Simulation summary

Task: estimate the hybrid DFT (HSE06) result for a vacant C site near the interface of SiO2 on 4H-SiC(11-20) (6.9 Å into the 4H-SiC from interface 1, at a site bonded to 4 Si) (remark: one site in one model; this method missed its lab check).
Answer: vertical level above valence band of 4H-SiC (charge +2 to +1) 2.13 eV, relaxation energy after the vertical transition (charge +2 to +1) 0.57 eV, vertical level above valence band of 4H-SiC (charge +1 to +2) 0.90 eV, relaxation energy after the vertical transition (charge +1 to +2) 0.66 eV and mass-weighted displacement ΔQ between the charge states (+2/+1) 2.2 amu^½ Å